Computed values

Q: What does PET-OMat-S (machine-learned potential) give for Y3RhGa3Si2 [P-62m, #189]?
A: The volume per atom is 19.4 Å³/atom.